1. ZnBe3Se4 (P63mc), temperature: 300: r2SCAN meta-GGA κph ∥ c (300 K, BTE, r2SCAN) 24.31 W m-1 K-1
2. Ga2Al3SeI8Br (P1): r2SCAN meta-GGA K0 5 GPa